Computed values

Formula	System	Method	Remark	ΔBE(Zr 3d5/2) vs. the substrate peak [eV]	Zr 3d5/2 core-level shift excluding final-state screening, relative to the same line of the substrate [eV]	Final-state contribution to the Zr 3d5/2 core-level shift relative to the substrate peak [eV]
monoclinic ZrO2(-111) hydroxylated to 4.5 bridged OH groups/nm²	surface Zr atom (bonded to 6 O, and to O of the adsorbate; 1.6 Å below the adsorbate-free surface's top heavy atom) beside intact adsorbed butanal, coverage 0.75 × 10¹⁴ cm⁻²	r2SCAN ΔSCF on r2SCAN+rVV10 geometries	its lab check passed, but had no case like this; a bond of the surface opens; less sure for a transition metal in a compound	-0.06	-0.17	0.11